Calculated properties

At the r²SCAN level, Sr2Cu3AlGe4 (P-4m2) shows a real dielectric function ε_1(633 nm) of 4.4 and an ε_2 at 633 nm of 10.